{"compound": "Ti8Ge2C3N3", "space_group": "P-3m1", "method": "r2SCAN", "avg. Bader vol. (Ti) [Å³]": 8.5, "avg. Bader vol. (Ge) [Å³]": 21.1, "avg. Bader vol. (C) [Å³]": 12.5, "avg. Bader vol. (N) [Å³]": 11.6}
{"compound": "BaPtGa4", "space_group": "Cmcm", "method": "r2SCAN", "avg. Bader vol. (Ba) [Å³]": 24.4, "avg. Bader vol. (Pt) [Å³]": 24.1, "avg. Bader vol. (Ga) [Å³]": 19.7}
{"compound": "Sr2AgSn3", "space_group": "Fmmm", "method": "r2SCAN", "avg. Bader vol. (Sr) [Å³]": 21.8, "avg. Bader vol. (Ag) [Å³]": 29.6, "avg. Bader vol. (Sn) [Å³]": 37.6}
{"compound": "tetragonal BaMn2Bi2", "space_group": "I4/mmm, no. 139", "method": "r2SCAN+rVV10", "avg. Bader vol. (Ba) [Å³]": 29.8, "avg. Bader vol. (Mn) [Å³]": 17.3, "avg. Bader vol. (Bi) [Å³]": 41.1}
{"compound": "LiMnRuO6", "space_group": "C2", "method": "r2SCAN", "avg. Bader vol. (Li) [Å³]": 3.4, "avg. Bader vol. (Mn) [Å³]": 6.5, "avg. Bader vol. (Ru) [Å³]": 9.2, "avg. Bader vol. (O) [Å³]": 14.2}
{"compound": "monoclinic Sr5Ge5Si2", "space_group": "C2/m, no. 12", "method": "r2SCAN", "avg. Bader vol. (Sr) [Å³]": 20.5, "avg. Bader vol. (Ge) [Å³]": 34.0, "avg. Bader vol. (Si) [Å³]": 24.4}
{"compound": "triclinic Eu2GeO4(CO3)", "space_group": "P-1, no. 2", "method": "r2SCAN", "avg. Bader vol. (Eu) [Å³]": 14.9, "avg. Bader vol. (Ge) [Å³]": 8.0, "avg. Bader vol. (C) [Å³]": 2.9, "avg. Bader vol. (O) [Å³]": 13.9}
{"compound": "α-SrSiO3", "space_group": "C2/c", "method": "r2SCAN", "avg. Bader vol. (Sr) [Å³]": 17.0, "avg. Bader vol. (Si) [Å³]": 2.9, "avg. Bader vol. (O) [Å³]": 18.0}
{"compound": "PtSnBi3", "space_group": "C2/m", "method": "r2SCAN+rVV10", "avg. Bader vol. (Pt) [Å³]": 24.4, "avg. Bader vol. (Sn) [Å³]": 26.3, "avg. Bader vol. (Bi) [Å³]": 30.8}
{"compound": "Bi6MgNb3O18", "space_group": "P1", "method": "r2SCAN", "avg. Bader vol. (Bi) [Å³]": 18.3, "avg. Bader vol. (Mg) [Å³]": 4.8, "avg. Bader vol. (Nb) [Å³]": 9.4, "avg. Bader vol. (O) [Å³]": 13.6}
{"compound": "rhombohedral Li2MgMnBr6", "space_group": "R3, no. 146", "method": "r2SCAN+U", "avg. Bader vol. (Li) [Å³]": 3.9, "avg. Bader vol. (Mg) [Å³]": 6.1, "avg. Bader vol. (Mn) [Å³]": 12.5, "avg. Bader vol. (Br) [Å³]": 36.3}
{"compound": "monoclinic K2BaThO4", "space_group": "P2/m, no. 10", "method": "r2SCAN", "avg. Bader vol. (K) [Å³]": 20.7, "avg. Bader vol. (Ba) [Å³]": 24.6, "avg. Bader vol. (Th) [Å³]": 19.2, "avg. Bader vol. (O) [Å³]": 17.8}
{"compound": "monoclinic Y6GaAs2Se3", "space_group": "C2/m, no. 12", "method": "r2SCAN", "avg. Bader vol. (Y) [Å³]": 16.1, "avg. Bader vol. (Ga) [Å³]": 34.2, "avg. Bader vol. (As) [Å³]": 33.2, "avg. Bader vol. (Se) [Å³]": 32.8}
{"compound": "orthorhombic YMgPt4Si2", "space_group": "Amm2, no. 38", "method": "r2SCAN", "avg. Bader vol. (Y) [Å³]": 13.3, "avg. Bader vol. (Mg) [Å³]": 5.8, "avg. Bader vol. (Pt) [Å³]": 22.8, "avg. Bader vol. (Si) [Å³]": 11.1}
{"compound": "orthorhombic Ba3In6Sn5", "space_group": "Pmmn, no. 59", "method": "r2SCAN", "avg. Bader vol. (Ba) [Å³]": 30.1, "avg. Bader vol. (In) [Å³]": 29.5, "avg. Bader vol. (Sn) [Å³]": 35.4}
{"compound": "rhombohedral Mg3B7O13F", "space_group": "R3c, no. 161", "method": "r2SCAN", "avg. Bader vol. (Mg) [Å³]": 5.4, "avg. Bader vol. (B) [Å³]": 1.2, "avg. Bader vol. (O) [Å³]": 13.3, "avg. Bader vol. (F) [Å³]": 18.3}
{"compound": "EuRu2GeAs", "space_group": "I4mm", "method": "r2SCAN", "avg. Bader vol. (Eu) [Å³]": 18.9, "avg. Bader vol. (Ru) [Å³]": 18.5, "avg. Bader vol. (Ge) [Å³]": 17.3, "avg. Bader vol. (As) [Å³]": 19.0}
{"compound": "monoclinic CoRh2Pt8", "space_group": "C2/m, no. 12", "method": "r2SCAN", "avg. Bader vol. (Co) [Å³]": 9.7, "avg. Bader vol. (Rh) [Å³]": 13.5, "avg. Bader vol. (Pt) [Å³]": 15.7}
{"compound": "orthorhombic Zr2Co3Ga5", "space_group": "Ibam, no. 72", "method": "r2SCAN", "avg. Bader vol. (Zr) [Å³]": 14.8, "avg. Bader vol. (Co) [Å³]": 14.1, "avg. Bader vol. (Ga) [Å³]": 15.5}
{"compound": "hexagonal Ag3GaAl3", "space_group": "P63/m, no. 176", "method": "r2SCAN", "avg. Bader vol. (Ag) [Å³]": 19.5, "avg. Bader vol. (Ga) [Å³]": 17.0, "avg. Bader vol. (Al) [Å³]": 13.7}
{"compound": "K3CuCd2F9", "space_group": "C2/m", "method": "r2SCAN+U", "avg. Bader vol. (K) [Å³]": 19.5, "avg. Bader vol. (Cu) [Å³]": 8.7, "avg. Bader vol. (Cd) [Å³]": 13.7, "avg. Bader vol. (F) [Å³]": 15.0}
{"compound": "Sc2Hf3Fe2", "space_group": "C2/m", "method": "r2SCAN", "avg. Bader vol. (Sc) [Å³]": 13.0, "avg. Bader vol. (Hf) [Å³]": 20.7, "avg. Bader vol. (Fe) [Å³]": 23.4}
{"compound": "Sr2ZnAsP", "space_group": "P21/m", "method": "r2SCAN+rVV10", "avg. Bader vol. (Sr) [Å³]": 20.7, "avg. Bader vol. (Zn) [Å³]": 19.6, "avg. Bader vol. (As) [Å³]": 41.5, "avg. Bader vol. (P) [Å³]": 34.4}
{"compound": "orthorhombic RbNH2SO3", "space_group": "Pbca, no. 61", "method": "r2SCAN", "avg. Bader vol. (Rb) [Å³]": 25.8, "avg. Bader vol. (N) [Å³]": 16.3, "avg. Bader vol. (H) [Å³]": 3.0, "avg. Bader vol. (S) [Å³]": 4.0, "avg. Bader vol. (O) [Å³]": 17.4}